beta-nickel hydride was studied in r2SCAN, where its mean Bader charge (Ni) equals 0.25 e and its mean Bader charge (H) equals -0.25 e.

Within r2SCAN, V5TcSi2 (P-4m2) is found to have a mean Bader charge (V) of 0.65 e, a mean Bader charge (Tc) of -0.93 e and a mean Bader charge (Si) of -1.15 e.

RaCdP2O7 (P-1) was studied in r2SCAN, where its mean Bader charge (Ra) equals 1.74 e, its mean Bader charge (Cd) equals 1.44 e, its mean Bader charge (P) equals 3.86 e and its mean Bader charge (O) equals -1.56 e.

Within r2SCAN, AuZn4 (I4/m) is found to have a mean Bader charge (Au) of -0.92 e and a mean Bader charge (Zn) of 0.23 e.

Within r2SCAN, Sc3CoCu (Fmmm) is found to have a mean Bader charge (Sc) of 1.34 e, a mean Bader charge (Co) of -2.31 e and a mean Bader charge (Cu) of -1.71 e.

Nd3GaO6 (Cmc21) was studied in r2SCAN, where its mean Bader charge (Nd) equals 2.20 e, its mean Bader charge (Ga) equals 1.84 e and its mean Bader charge (O) equals -1.41 e.

MnTi5N6 (C2/m) was studied in r2SCAN, where its mean Bader charge (Mn) equals 1.35 e, its mean Bader charge (Ti) equals 1.88 e and its mean Bader charge (N) equals -1.79 e.

Within r2SCAN, Bi2Ga2Al2O9 (Pbam) is found to have a mean Bader charge (Bi) of 1.92 e, a mean Bader charge (Ga) of 1.97 e, a mean Bader charge (Al) of 2.59 e and a mean Bader charge (O) of -1.44 e.

Within r2SCAN, Li4MgPt2Zn (P-4m2) is found to have a mean Bader charge (Li) of 0.85 e, a mean Bader charge (Mg) of 1.45 e, a mean Bader charge (Pt) of -2.43 e and a mean Bader charge (Zn) of 0.03 e.

Sr2Au2Sn (C2/c) was studied in r2SCAN, where its mean Bader charge (Sr) equals 1.38 e, its mean Bader charge (Au) equals -1.08 e and its mean Bader charge (Sn) equals -0.60 e.

Y4RuGa (C2/c) was studied in r2SCAN, where its mean Bader charge (Y) equals 1.22 e, its mean Bader charge (Ru) equals -2.48 e and its mean Bader charge (Ga) equals -2.40 e.

Sr2AlTe4 (P21/m) was studied in r2SCAN+rVV10, where its mean Bader charge (Sr) equals 1.50 e, its mean Bader charge (Al) equals 1.98 e and its mean Bader charge (Te) equals -1.24 e.

Within r2SCAN, Ca4Pd3Au (Pmm2) is found to have a mean Bader charge (Ca) of 1.36 e, a mean Bader charge (Pd) of -1.37 e and a mean Bader charge (Au) of -1.34 e.

Within r2SCAN+rVV10, Bi2VSe4 (C2/m) is found to have a mean Bader charge (Bi) of 1.14 e, a mean Bader charge (V) of 1.22 e and a mean Bader charge (Se) of -0.87 e.

Within r2SCAN+U, Cu17Mg7O24 (Pmm2) is found to have a mean Bader charge (Cu) of 1.14 e, a mean Bader charge (Mg) of 1.76 e and a mean Bader charge (O) of -1.32 e.

Within r2SCAN, Zr4RhAg (P4/mmm) is found to have a mean Bader charge (Zr) of 0.72 e, a mean Bader charge (Rh) of -1.72 e and a mean Bader charge (Ag) of -1.16 e.